compound  symmetry  system  theory  net p spin on the atom (in its PAW sphere) [electrons]
alpha-quartz SiO2  P3221  Al on Si's site next to C on Si's site, charge +1, spin 1, about C1 symmetry, nucleus: O with 1 Si at 1.68 Å and 1 Al at 1.81 Å, 4.07 Å from the atom with the most spin  HSE  0.578